Calculated properties

rev-vdW-DF2 run on reaction Al(C2H5)3* → Al(C2H5)2* + C2H5* on Al-terminated γ-TiAl(110) precovered with 8.8 CH3 per nm², lateral cell area: 1.37 nm² (remark: this method missed its lab check on clean surfaces' barriers; the layer has a lower arrangement that the search missed; the surface itself rearranges; the search may have missed a lower arrangement of the layer; may include a further rebuilding of the surface; the layer is metastable; it binds differently on the clean surface) finished: change in transition-state energy from the clean surface, with both energies relative to the gas = 1.70 eV
r²SCAN+rVV10//rev-vdW-DF2 run on CH3CH2OH* → CH3CHOH* + H* on Mo(110) precovered with 10.7 CO/nm², lateral cell area: 1.12 nm² (remark: the same calculation in rev-vdW-DF2 missed its lab check on clean surfaces' barriers; it binds differently on the clean surface) finished: change in transition-state energy from the clean surface, with both energies relative to the gas = 0.71 eV
RPBE//rev-vdW-DF2 run on TaBr5* → TaBr4* + Br* step on Si-terminated TaSi2(10-12) at a CH3 precoverage of 6.5 nm⁻², lateral cell area: 1.53 nm² (remark: the saddle has no imaginary mode on a rigid slab; the surface itself rearranges; the layer rearranges into a higher form than its reference, and a lower one may exist; getting through the layer probably has a higher barrier; it binds differently on the clean surface) finished: change in transition-state energy from the clean surface, with both energies relative to the gas = 2.94 eV
r²SCAN+rVV10//rev-vdW-DF2 run on reaction NiCp(NO)* → Ni(Cp)* + NO* on Si-terminated NiSi2(111) precovered with 2.6 N(CH3)2 per nm², lateral cell area: 1.15 nm² (remark: the same calculation in rev-vdW-DF2 missed its lab check on clean surfaces' barriers; it binds differently on the clean surface) finished: change in transition-state energy from the clean surface, with both energies relative to the gas = 0.13 eV